formula, symmetry, case, functional, remark, result
MoRh(110) surface, P4/mmm, film thickness 7.7 Å, MS0, -, mean density of states in a window of roughly ±0.2 eV centred on E_F 1.036 states/eV per atom
CoCu₂In₃, C2/m, -, PET-OMat-S (machine-learned potential), -, atomic volume 16.4 A^3/atom
RhPdZnGa(110) surface, P4mm, film thickness 12.9 Å, HSE06, doubtful: it includes the strain energy of another functional's geometry, surface energy 1.36 J/m²
Zr5AlPb2, I4/mcm, "(101) surface, 9.9 Å film", r2SCAN+rVV10, -, mean density of states in a window of roughly ±0.2 eV centred on E_F 0.991 states/eV per atom
Y₂ScRh₃, -, "(010) film, film thickness ~14 Å, {110}-oriented with respect to the parent cubic axes", r²SCAN, -, vacuum work function 3.45 eV
KAuC2, P4/mmm, "(110) surface, 14.9 Å film", r²SCAN, -, calculated electronic band gap 2.01 eV
CaY3Ag4, P4/mmm, -, r2SCAN+rVV10, -, mean density of states in a window of roughly ±0.4 eV centred on E_F 0.667 states/eV per atom
zinc-blende indium nitride, -, "In-site Ni (Ni_In), 12.5% Ni doping", r2SCAN+rVV10, -, calculated energy gap between occupied and unoccupied states 0.000 eV
Ga₄SeS₃, C2/m, "Ga-site Pb (Pb_Ga) (site 4 of 4), on 1 of 24 sublattice sites", HLE16, -, total spin magnetic moment of the cell 0.997 μB; largest atomic spin magnetic moment 0.248 μB
Pb₂SnSSe₂(112̄0) surface, P3̄m1, film thickness 4.2 Å, PBEsol, -, surface energy 0.25 J/m²
CoNi₂Al₂, -, "(10-11) film, thickness t ≈ 9 Å (ordered-cell indices), Si substitution at the outermost Al sites", HSE06, -, net spin moment 0.49 μB/atom
YLuSc2In2O, Cmcm, -, PBEsol, doubtful: it relaxed to a cell whose proportions differ from the given one's by over 8%, atomic volume 21.3 A^3/atom